First-principles data

compound & space group & system & theory & remark & electron band mass [m_e] \\
\hline
RbCdCl3 & P63mc & on the lattice of RbCdBr3 & DFT-r2SCAN & doubtful: the cells may differ in a second way, such as a distortion that only some of them made, so their differences needn't come from the stated change & 0.48 \\